Simulation summary

| crystal | case | functional | remark | E_seg (vs. film center, negative = favorable) [eV per Y] |
|---|---|---|---|---|
| a free-standing (101) film of 6 cation layers cut from tetragonal (P42/nmc) HfO2 | indexed on a 3.6 × 3.6 × 5.2 Å cell, 1×2 cell, bare, doped with 2 Y for Hf and 1 O vacancy per 89 Å² cell, dopants in the outermost cation layer | LDA on r2SCAN+rVV10 geometries | the same calculation in r2SCAN+rVV10 missed its lab check; the doped film is only metastable; the doped film is only metastable with the dopants in the middle | -0.788 |